| Formula | Symmetry | Method | Mean interatomic distance between tellurium and its 6 nearest neighbouring atoms [Å] | Mean interatomic distance between selenium and its 6 nearest neighbouring atoms [Å] |
|---|---|---|---|---|
| Sb3TeSe | P2/m | r2SCAN | 3.238 | 3.232 |